Relaxed structures from a DFT study of a free-standing (101) film of 8 cation layers cut from polar orthorhombic (Pca21) HfO2; polar axis c, with 4 H2O taken up on each face and 1 × (H⁺ taken off on the positive face and H⁺ added on the negative face) per 36 Å² cell

They can include metastable forms, forms that only their symmetry keeps from distorting, and reference structures, such as a clean host or a free molecule. Many lattices were held, and may come from another functional. Learned potentials proposed many of the starting structures, and made any amorphous part.

A film (16 H, 16 Hf and 40 O atoms), relaxed in r2SCAN+rVV10:
72
Lattice="5.0147 0 0 0 7.2581 0 0 0 34.3" pbc="T T F"
H 3.755 1.749 7.001
O 3.242 2.018 7.768
H 2.543 1.31 7.913
H 2.026 3.63 7.867
H 1.517 6.554 8.062
O 1.51 4.268 8.379
O 1.472 0.176 8.459
H 4.058 1.155 9.217
H 4.056 3.104 9.376
H 3.314 5.865 9.573
O 4.29 0.863 10.115
O 4.329 3.48 10.23
Hf 1.296 4.098 10.336
O 2.695 5.782 10.304
O 2.004 2.188 10.418
Hf 1.259 0.301 10.501
O 0.341 5.806 11.138
Hf 3.63 2.151 11.871
O 2.353 3.965 12.142
O 2.646 0.177 12.19
O 0.345 1.199 12.304
Hf 3.699 5.57 12.308
O 4.743 3.815 12.859
Hf 1.359 0.329 13.869
O 2.774 2.05 13.867
O 2.327 5.571 14.041
O 4.674 6.455 13.954
Hf 1.37 3.67 14.06
O 0.434 1.985 14.894
O 2.334 0.18 15.74
Hf 3.692 5.685 15.669
O 2.74 3.692 15.825
O 0.387 4.596 15.755
Hf 3.695 1.823 15.881
O 4.67 0.077 16.626
Hf 1.358 3.805 17.455
O 2.723 5.542 17.543
O 2.309 1.822 17.644
O 4.65 2.737 17.589
Hf 1.366 7.188 17.699
O 0.375 5.451 18.439
Hf 3.683 1.935 19.269
O 0.366 0.831 19.376
O 2.315 3.675 19.364
Hf 3.691 5.303 19.525
O 2.728 7.189 19.451
O 4.671 3.572 20.281
Hf 1.325 0.042 21.066
O 2.673 1.792 21.126
O 2.221 5.333 21.249
O 4.624 6.191 21.231
Hf 1.388 3.417 21.348
O 0.33 1.697 22.083
Hf 3.542 5.472 22.91
O 2.346 7.23 22.885
O 2.899 3.483 22.965
Hf 3.608 1.559 23.095
O 0.402 4.415 23.182
H 1.077 4.854 23.748
O 4.621 7.047 23.927
H 0.574 7.074 23.871
H 0.198 3.293 24.132
O 4.936 2.481 24.7
O 2.522 5.365 24.791
H 1.446 1.67 24.915
O 2.399 1.475 25.08
H 2.48 6.256 25.162
H 4.468 2.881 25.473
H 2.644 2.169 25.733
H 2.927 4.394 25.789
O 3.257 3.615 26.415
H 3.377 3.965 27.299

A film (16 H, 16 Hf and 40 O atoms), relaxed in r2SCAN+rVV10:
72
Lattice="5.0147 0 0 0 7.2581 0 0 0 33.9" pbc="T T F"
H 3.741 1.754 7.024
O 3.223 2.026 7.787
H 2.524 1.318 7.931
H 2.002 3.64 7.884
H 1.494 6.563 8.08
O 1.483 4.275 8.398
O 1.45 0.185 8.478
H 4.036 1.162 9.238
H 4.033 3.111 9.396
H 3.293 5.871 9.591
O 4.268 0.869 10.135
O 4.307 3.486 10.251
O 2.673 5.788 10.323
O 1.982 2.195 10.437
Hf 1.274 4.104 10.355
Hf 1.237 0.308 10.52
O 0.319 5.812 11.158
Hf 3.608 2.157 11.891
O 2.624 0.184 12.209
O 2.33 3.971 12.161
O 0.324 1.207 12.323
Hf 3.677 5.576 12.326
O 4.72 3.822 12.879
Hf 1.338 0.336 13.888
O 2.753 2.056 13.886
O 4.651 6.462 13.972
Hf 1.348 3.676 14.079
O 2.305 5.577 14.059
O 0.414 1.99 14.915
Hf 3.67 5.692 15.686
O 2.313 0.186 15.759
O 2.719 3.698 15.846
O 0.364 4.601 15.773
Hf 3.674 1.828 15.901
O 4.65 0.082 16.645
Hf 1.335 3.808 17.473
O 4.632 2.735 17.609
O 2.704 5.552 17.561
O 2.291 1.828 17.662
Hf 1.343 7.198 17.719
O 0.358 5.458 18.453
Hf 3.661 1.944 19.297
O 0.354 0.835 19.406
O 2.292 3.679 19.375
Hf 3.665 5.307 19.523
O 2.72 7.206 19.468
O 4.641 3.58 20.281
Hf 1.334 0.066 21.091
O 2.655 1.802 21.171
O 2.223 5.351 21.239
O 4.619 6.203 21.248
Hf 1.342 3.434 21.377
O 0.299 1.682 22.095
Hf 3.552 5.478 22.864
O 2.823 3.506 23.013
O 0.362 4.437 23.042
O 2.343 7.214 22.975
Hf 3.607 1.617 23.167
H 0.578 7.105 23.694
H 0.289 3.776 23.78
O 4.654 7.032 23.964
O 4.913 2.464 24.687
H 1.328 2.039 24.926
H 2.563 4.215 24.875
O 2.305 1.746 25.104
O 2.946 5.091 25.057
H 0.309 6.718 25.42
H 4.437 2.669 25.496
H 2.221 5.639 25.458
H 2.185 0.912 25.583
O 1.002 6.586 26.136
H 0.549 6.174 26.876

A film (16 H, 16 Hf and 40 O atoms), relaxed in r2SCAN+rVV10:
72
Lattice="5.0147 0 0 0 7.2581 0 0 0 33" pbc="T T F"
O 3.318 2.511 6.983
H 2.674 3.25 7.009
H 0.662 3.91 7.009
H 2.724 1.728 7.058
H 1.523 6.79 7.088
O 1.606 0.331 7.62
O 1.323 4.343 7.562
H 4.082 1.153 8.343
H 3.978 3.073 8.511
H 3.257 5.858 8.687
O 4.272 0.831 9.232
O 4.293 3.444 9.375
O 2.653 5.741 9.427
Hf 1.26 0.303 9.614
O 1.964 2.204 9.629
Hf 1.212 4.097 9.573
O 0.316 5.837 10.31
Hf 3.616 2.153 11.016
O 2.63 0.175 11.326
O 2.36 3.988 11.321
O 0.312 1.178 11.449
Hf 3.678 5.592 11.46
O 4.775 3.814 11.947
Hf 1.337 0.337 13.007
O 2.756 2.057 13.014
O 4.657 6.45 13.113
Hf 1.356 3.679 13.216
O 2.308 5.586 13.202
O 0.408 1.993 14.035
Hf 3.67 5.698 14.825
O 2.31 0.194 14.892
O 0.359 4.595 14.905
Hf 3.674 1.83 15.034
O 2.72 3.7 14.981
O 4.649 0.087 15.78
Hf 1.333 3.811 16.609
O 4.632 2.735 16.744
O 2.7 5.556 16.698
O 2.29 1.833 16.799
Hf 1.343 7.204 16.854
O 0.354 5.461 17.585
Hf 3.66 1.948 18.433
O 0.352 0.838 18.542
O 2.291 3.683 18.512
O 2.718 7.21 18.605
Hf 3.663 5.311 18.66
O 4.64 3.584 19.417
Hf 1.332 0.07 20.228
O 2.652 1.806 20.307
O 2.221 5.355 20.376
O 4.617 6.207 20.385
Hf 1.34 3.438 20.513
O 0.296 1.685 21.231
Hf 3.55 5.481 22.001
O 2.341 7.219 22.112
O 2.82 3.51 22.151
O 0.359 4.44 22.179
Hf 3.605 1.62 22.305
H 0.575 7.108 22.834
H 0.286 3.778 22.916
O 4.651 7.034 23.102
O 4.912 2.468 23.824
H 2.555 4.22 24.011
H 1.328 2.041 24.067
O 2.304 1.749 24.247
O 2.938 5.096 24.193
H 4.434 2.673 24.632
H 2.215 5.643 24.596
H 0.303 6.723 24.562
H 2.184 0.915 24.726
O 0.994 6.591 25.279
H 0.542 6.176 26.017
